Computed values

monoclinic PtNiGeSi in Pm was studied in GGA-PBE, where its shortest Ge–neighbor distance in the first coordination shell equals 2.344 Å and its longest Ge–neighbour distance in the first coordination sphere equals 2.765 Å.
SnGeSSe3 in Pm was studied in PBE+D3(BJ), where its shortest Ge–neighbor distance in the first coordination shell equals 2.473 Å and its longest Ge–neighbour distance in the first coordination sphere equals 2.613 Å.
monoclinic GeSiN2O in Cm (biaxially strained by -1.2% in the (001) plane) was studied in GGA-PBEsol (remark: doubtful), where its shortest Ge–neighbor distance in the first coordination shell equals 1.767 Å.
monoclinic Ru2PtNiGe4 in Pm was studied in GGA-PBE, where its shortest Ge–neighbor distance in the first coordination shell equals 2.409 Å and its longest Ge–neighbour distance in the first coordination sphere equals 2.901 Å.
monoclinic SnGe2Se3 in C2/m was studied in GGA-PBE, where its shortest Ge–neighbor distance in the first coordination shell equals 2.778 Å and its longest Ge–neighbour distance in the first coordination sphere equals 2.968 Å.
Within GGA-PBEsol, PbGeCSi in Pm is found to have a shortest Ge–neighbor distance in the first coordination shell of 2.369 Å and a longest Ge–neighbour distance in the first coordination sphere of 2.497 Å.
Within GGA-PBEsol, Si2GeO6 in C2 is found to have a shortest Ge–neighbor distance in the first coordination shell of 1.758 Å and a longest Ge–neighbour distance in the first coordination sphere of 1.760 Å.
monoclinic PtNi3Ge4 in Pm was studied in GGA-PBE, where its shortest Ge–neighbor distance in the first coordination shell equals 2.331 Å and its longest Ge–neighbour distance in the first coordination sphere equals 2.876 Å.
Within rev-vdW-DF2, monoclinic Ge4SSeTe2 in Pm is found to have a shortest Ge–neighbor distance in the first coordination shell of 2.419 Å and a longest Ge–neighbour distance in the first coordination sphere of 2.783 Å.
Within GGA-PBE, monoclinic Pt5Ni3Ge2Si6 in Pm is found to have a shortest Ge–neighbor distance in the first coordination shell of 2.441 Å and a longest Ge–neighbour distance in the first coordination sphere of 2.879 Å.
Within GGA-PBEsol, monoclinic GeSiO4 in C2 is found to have a shortest Ge–neighbor distance in the first coordination shell of 1.726 Å and a longest Ge–neighbour distance in the first coordination sphere of 1.744 Å.
trigonal CdGeN2 in P3m1 (biaxially strained by +2% in the (0001) plane) was studied in GGA-PBE (remark: doubtful), where its shortest Ge–neighbor distance in the first coordination shell equals 1.793 Å and its longest Ge–neighbour distance in the first coordination sphere equals 1.793 Å.
Within r²SCAN, monoclinic Sn2Si3C4Ge in Cm (biaxially strained by +3% in the (001) plane) (remark: doubtful: the k-mesh, or the interpolation on it, may be too coarse) is found to have a shortest Ge–neighbor distance in the first coordination shell of 2.281 Å and a longest Ge–neighbour distance in the first coordination sphere of 2.369 Å.
monoclinic SnGe6Si3 in Cm was studied in GGA-PBEsol, where its shortest Ge–neighbor distance in the first coordination shell equals 2.391 Å and its longest Ge–neighbour distance in the first coordination sphere equals 2.621 Å.
Within GGA-PBE, Ge2SiN4 in P21/m is found to have a shortest Ge–neighbor distance in the first coordination shell of 1.841 Å and a longest Ge–neighbour distance in the first coordination sphere of 1.871 Å.
Within GGA-PBE, monoclinic Si6C5Ge in Cm is found to have a shortest Ge–neighbor distance in the first coordination shell of 2.241 Å and a longest Ge–neighbour distance in the first coordination sphere of 2.270 Å.
Within GGA-PBE, CoNi3Ge2Si2 in Pm is found to have a shortest Ge–neighbor distance in the first coordination shell of 2.326 Å and a longest Ge–neighbour distance in the first coordination sphere of 2.715 Å.
monoclinic Ge2SSe3 in C2 was studied in GGA-PBE, where its shortest Ge–neighbor distance in the first coordination shell equals 2.262 Å and its longest Ge–neighbour distance in the first coordination sphere equals 2.402 Å.
monoclinic Pt4GeSi3 in Pm was studied in GGA-PBEsol, where its shortest Ge–neighbor distance in the first coordination shell equals 2.504 Å and its longest Ge–neighbour distance in the first coordination sphere equals 2.908 Å.
Within GGA-PBEsol, monoclinic Sn2CGe in Pm is found to have a shortest Ge–neighbor distance in the first coordination shell of 2.071 Å and a longest Ge–neighbour distance in the first coordination sphere of 2.179 Å.
Within r²SCAN, monoclinic Ge3Si5 in Cm is found to have a shortest Ge–neighbor distance in the first coordination shell of 2.384 Å and a longest Ge–neighbour distance in the first coordination sphere of 2.444 Å.
monoclinic GeSi3O8 in P2/m was studied in GGA-PBEsol, where its shortest Ge–neighbor distance in the first coordination shell equals 1.841 Å and its longest Ge–neighbour distance in the first coordination sphere equals 1.927 Å.
Within GGA-PBEsol, monoclinic Ni4GeSi3 in Pm is found to have a shortest Ge–neighbor distance in the first coordination shell of 2.322 Å and a longest Ge–neighbour distance in the first coordination sphere of 2.724 Å.
Within GGA-PBE, GeSiCSn in Cm is found to have a shortest Ge–neighbor distance in the first coordination shell of 2.324 Å and a longest Ge–neighbour distance in the first coordination sphere of 2.703 Å.
Within GGA-PBEsol, monoclinic Ge3Sn2SiN8 in Pm is found to have a shortest Ge–neighbor distance in the first coordination shell of 1.826 Å and a longest Ge–neighbour distance in the first coordination sphere of 1.868 Å.
monoclinic IrPtGeSi in Pm was studied in GGA-PBE, where its shortest Ge–neighbor distance in the first coordination shell equals 2.475 Å and its longest Ge–neighbour distance in the first coordination sphere equals 2.950 Å.
Within GGA-PBEsol, monoclinic Pt2Pd2GeSi3 in Pm is found to have a shortest Ge–neighbor distance in the first coordination shell of 2.477 Å and a longest Ge–neighbour distance in the first coordination sphere of 2.886 Å.
monoclinic GeSi2 in Cm was studied in GGA-PBEsol, where its shortest Ge–neighbor distance in the first coordination shell equals 2.374 Å and its longest Ge–neighbour distance in the first coordination sphere equals 2.426 Å.
SiGe5N8 in Pm was studied in GGA-PBEsol, where its shortest Ge–neighbor distance in the first coordination shell equals 1.822 Å and its longest Ge–neighbour distance in the first coordination sphere equals 1.872 Å.
monoclinic Ge4SSe3 in P21 was studied in rev-vdW-DF2, where its shortest Ge–neighbor distance in the first coordination shell equals 2.459 Å and its longest Ge–neighbour distance in the first coordination sphere equals 2.619 Å.
Si2CGe in Cm was studied in GGA-PBEsol, where its shortest Ge–neighbor distance in the first coordination shell equals 2.291 Å and its longest Ge–neighbour distance in the first coordination sphere equals 2.455 Å.
monoclinic Ta3Ge4Si2 in C2 was studied in r²SCAN, where its shortest Ge–neighbor distance in the first coordination shell equals 2.616 Å and its longest Ge–neighbour distance in the first coordination sphere equals 3.351 Å.